AgCd2GaS4 [Pmn21], Bi substituting for S (site 3 of 3), 1 in 16
functional: N12
remark: doubtful: differences from other cells or methods may come from unequal k-meshes, smearings or other settings
maximum spin magnetic moment on a single atom: 0.273 Bohr magnetons

InGa6AlN8 [P3m1], neutral N vacancy (site 7 of 8), 48-atom cell
functional: PBEsol
remark: doubtful
total magnetic moment per cell: 0.325 Bohr magnetons
maximum spin magnetic moment on a single atom: 0.014 Bohr magnetons

tantalum tin sulfide TaSnS4 [P2_1/m], antimony incorporated on the tantalum sublattice (Sb_Ta), 1 in 4
functional: r2SCAN
density of states N(E) averaged over approximately E_F ± 0.4 eV: 0.242 states/eV per atom

yttrium rhodium platinum silicide YRhPtSi2 [I-4m2]
functional: HSE06
density of states N(E) averaged over approximately E_F ± 0.4 eV: 0.393 states/eV per atom

Pd-Au-Sn compound PdAu2Sn2 [C2/c]
functional: HSE06
density of states N(E) averaged over approximately E_F ± 0.4 eV: 0.302 states/eV per atom

La3TiBi5 [P63/mcm]
functional: r2SCAN+SOC
remark: doubtful
density of states N(E) averaged over approximately E_F ± 0.4 eV: 0.358 states/eV per atom

MoW2Mn6Si3 [C2/m]
functional: r2SCAN
transverse acoustic velocity v_T in polycrystalline form: 3.914 km/s
θ_D^el: 567.8 K

β-copper monoiodide [P-3m1], 2D form, 3 layers
functional: rVV10
valence band maximum below the vacuum level: 4.9 eV
experimental value: CuI (F-43m): ionisation energy 5.2 eV

sodium strontium orthoborate [P2_1/c], neutral strontium vacancy defect (Vac_Sr), 48-atom cell
functional: r2SCAN
total magnetic moment per cell: 2 Bohr magnetons
maximum spin magnetic moment on a single atom: 0.152 Bohr magnetons

Ba4AuAg2 [C2/m], (010) surface, 12.0 Å film
functional: HSE06
calculated band gap: 0.0 eV

titanium nitride Ti4N3 [I4/mmm], neutral titanium vacancy defect (Vac_Ti) (5-fold site), 35-atom cell
functional: HSE12
density of states N(E) averaged over approximately E_F ± 0.4 eV: 0.381 states/eV per atom

K-Tl compound KTl [P6_3/mmc]
functional: HSE06
calculated energy gap between occupied and unoccupied states: 0.000 eV